Formula, System, Functional, Remark, 0 K thermochemical threshold energy [eV]
gas-phase negative ion formation via e⁻ + InFI → InF⁻ + I, -, B2GP-PLYP-D3(BJ)//ωB97X-D3(BJ), not checked against measurements, 0.57
gas-phase negative ion formation via e⁻ + NbO(NH2)2 → Nb(NH2)2⁻ + O, -, CCSD(T)//ωB97X-D3(BJ), not checked against measurements; some of this molecule's thresholds have a large triples correction; spin-contaminated, 7.45
gas-phase dissociative ionization e⁻ + InMe2(AsH3) → InMe2 + AsH3⁺ + 2 e⁻, -, PBE0-D3(BJ)//ωB97X-D3(BJ), not checked against measurements, 9.91
gas-phase dissociative attachment (e + SnF3(OH) → OH + SnF3⁻), -, r2SCAN-D4//ωB97X-D3(BJ), not checked against measurements, -0.51
ion-pair production in the gas phase (e + GeCl(OH)2 → GeCl(OH)⁺ + OH⁻ + e), -, B2GP-PLYP-D3(BJ)//ωB97X-D3(BJ), not checked against measurements, 10.30
gas-phase negative ion formation via e⁻ + SnH3(CF3) → SnH2(CF3)⁻ + H, -, B2GP-PLYP-D3(BJ)//ωB97X-D3(BJ), not checked against measurements, 0.55
gas-phase dissociative ionization e⁻ + Mo(NtBu)(NH2) → Mo(NH2) + NtBu⁺ (rearranged) + 2 e⁻, -, PBE0-D3(BJ)//ωB97X-D3(BJ), not checked against measurements; a structure keeps a stray imaginary mode, 10.44
gas-phase EI fragmentation CClBr + e⁻ → [CCl]⁺ + Br + 2e⁻, -, CCSD(T)//ωB97X-D3(BJ), -, 11.37
gas-phase dissociative electron attachment e⁻ + In(SiMe3)Cl2 → InCl2 + SiMe3⁻, -, ωB97M-V//ωB97X-D3(BJ), not checked against measurements, 2.00
gas-phase dissociative ionization e⁻ + GeMe(vinyl) → Ge(vinyl) + CH3⁺ + 2 e⁻, -, ωB97M-V//ωB97X-D3(BJ), not checked against measurements, 12.52
gas-phase dissociative ionization e⁻ + W(CO)4(SMe2) → W(CO)4 + Me2S⁺ + 2 e⁻, -, r2SCAN-D4//ωB97X-D3(BJ), not checked against measurements, 10.14
reaction CHF2CN(g) + e⁻ → CHFCN⁺(g) + F⁻(g) + e⁻, parent molecule: difluoroacetonitrile, ωB97M-V//ωB97X-D3(BJ), not checked against measurements, 11.00
the gas-phase dissociative electron attachment e⁻ + Ga(NCO) → Ga⁻ + NCO, -, ωB97M-V//ωB97X-D3(BJ), not checked against measurements; an atom's spin-orbit lowering may be too small, 4.42
the gas-phase ion-pair formation e⁻ + dmae → (CH3)2NCH2CH2⁺ (rearranged) + O⁻ + e⁻, parent molecule: 2-dimethylaminoethoxyl radical, CCSD(T)//ωB97X-D3(BJ), not checked against measurements, 7.20
reaction WCl4Br(g) + e⁻ → WCl3Br⁺(g) + Cl⁻(g) + e⁻, -, PBE0-D3(BJ)//ωB97X-D3(BJ), not checked against measurements, 7.25
gas-phase electron-impact dissociative ionization BBr3 + e⁻ → Br⁺ + BBr2 + 2e⁻, -, ωB97M-V//ωB97X-D3(BJ), not checked against measurements, 15.96
W⁻ + PH3 channel in DEA to W(PH3) in the gas phase, -, ωB97M-V//ωB97X-D3(BJ), "not checked against measurements; includes a large, rough spin-orbit shift; a ground state's spin is unsure; the neutral has a lower form", -0.09
reaction TiCl3(OAc)(g) + e⁻ → TiCl2(OAc)⁺(g) + Cl⁻(g) + e⁻, -, ωB97M-V//ωB97X-D3(BJ), not checked against measurements, 7.56
the gas-phase ion-pair formation e⁻ + SiHBrI2 → SiBrI2⁺ + H⁻ + e⁻, -, B2GP-PLYP-D3(BJ)//ωB97X-D3(BJ), not checked against measurements, 10.25
gas-phase dissociative ionization e⁻ + ZnMe(NEt2) → ZnMe + NEt2⁺ (rearranged) + 2 e⁻, -, PBE0-D3(BJ)//ωB97X-D3(BJ), not checked against measurements, 8.07
CO⁺ + Mo(N2) + 2e⁻ fragmentation channel of gas-phase Mo(CO)(N2) under electron impact, -, ωB97M-V//ωB97X-D3(BJ), "not checked against measurements; a ground state's spin is unsure; a ligand is only loosely held, with no true bond", 15.18
gas-phase dissociative ionization e⁻ + Ta(NtBu)(NEt2)2 → Ta(NEt2)2⁺ (rearranged) + NtBu + 2 e⁻, -, B2GP-PLYP-D3(BJ)//ωB97X-D3(BJ), not checked against measurements; a ground state's spin is unsure, 11.67
gas-phase negative ion formation via e⁻ + ReOBr → ReO + Br⁻, -, ωB97M-V//ωB97X-D3(BJ), not checked against measurements; a ground state's spin is unsure; lacks the spin-orbit correction, 0.61
gas-phase dissociative ionization e⁻ + YCl2(OEt) → YCl2⁺ + OEt + 2 e⁻, -, PBE0-D3(BJ)//ωB97X-D3(BJ), not checked against measurements; a structure keeps a stray imaginary mode, 11.40